Simulation summary

An ordered monolayer of the amine C8H19N (R-NH2 → RNH2*, R = octyl) on (111) face of bare copper (5.21 molecules per nm², 2 per cell) was studied in r2SCAN+rVV10 on rev-vdW-DF2 geometries (remark: not checked against measurements; not every molecule is bonded to the surface), where its average reaction energy per adsorbate (uncoated surface and gas as reference, negative = favourable) equals -1.26 eV.